First-principles data

1. vacant O site near the boundary between non-crystalline Al$_2$O$_3$ and non-crystalline SiO$_2$, within non-crystalline Al$_2$O$_3$, 1.2 Å from interface no. 1: HISS (remark: one site in one model; a metastable level in HSE06; the glass itself may hold the carrier; the defect moves or rebonds away from this site; the same calculation in HSE06 missed its lab check) transition level above valence band of amorphous Al2O3 (0/-1) 6.19 eV, transition level above valence band of amorphous Al2O3 (-1/-2) 5.75 eV